DFT results

Sn$_{2}$MgF$_{6}$ (P3m1) | r2SCAN+rVV10 | ΔE$_{f}$ -2.89 eV per atom
monoclinic MnCuO$_{2}$ | r²SCAN | ΔE$_{f}$ -1.52 eV per atom
Ba2InTaO6 (Fm-3m) | r2SCAN+U | ΔE$_{f}$ -3.07 eV per atom
Y5Bi3 (I4/mmm) | r2SCAN+rVV10 | ΔE$_{f}$ -0.86 eV per atom
ScTl$_{3}$F$_{6}$ (C2/c), no spin | r²SCAN | ΔE$_{f}$ -2.87 eV per atom
SnZnTi$_{6}$ (P$\bar{6}$m2) | r²SCAN | ΔE$_{f}$ -0.21 eV per atom
CuKAsO$_{4}$ (Cc) | r²SCAN | ΔE$_{f}$ -1.42 eV per atom
Au$_{2}$Ba$_{3}$O$_{4}$Br$_{2}$ (I4/mmm) | rev-vdW-DF2 | ΔE$_{f}$ -1.79 eV per atom
Li5InO4 (Fmmm) | r²SCAN | ΔE$_{f}$ -1.86 eV per atom
U$_{2}$O$_{5}$ (uranium pentoxide) (P6$_{3}$/mmc) | r²SCAN | ΔE$_{f}$ -3.42 eV per atom
Ti$_{2}$S$_{2}$F (I4/mmm) | GGA-PBE | ΔE$_{f}$ -1.86 eV per atom
AuAgI$_{2}$ (P$\bar{4}$2m) | r2SCAN+rVV10 | ΔE$_{f}$ -0.14 eV per atom
BeFe$_{2}$TiP (P4/nmm) | r2SCAN+rVV10 | ΔE$_{f}$ -0.61 eV per atom
Ca$_{2}$SrBr$_{6}$ (C2/m) | GGA-PBE | ΔE$_{f}$ -2.09 eV per atom
Ta$_{5}$Zr$_{7}$Si$_{6}$ (P$\bar{4}$m2) | GGA-PBE | ΔE$_{f}$ -0.70 eV per atom
Li3Cr4F12 (R-3) | r2SCAN+U | ΔE$_{f}$ -2.89 eV per atom